Calculated properties

H$_\text{i}$ in ordered Hf$_{0.5}$Zr$_{0.5}$O$_2$ (Pc, No. 7) (polar orthorhombic phase, Hf and Zr in alternate (001) planes, charge 0, spin 1/2, about C1 symmetry, nucleus: Hf with 7 O at 2.04 to 2.31 Å and 1 H at 2.41 Å, 3.37 Å from the atom with the most spin) was studied in DD-PBE0 on HSE06 geometries (remark: this charge is never the stable one), where its net spin within the atom's Voronoi cell equals 0.040 electrons.